When cyclo[CH2CH2CH2CH2CH2]* on Co/Si-terminated CoSi2(110) is calculated with r2SCAN+rVV10//rev-vdW-DF2 (remark: the same calculation in rev-vdW-DF2 missed its lab check), the ΔE_ads (negative for stable adsorption) is -0.60 eV and the energy of formation from CH4(g) and H2(g) is 3.32 eV.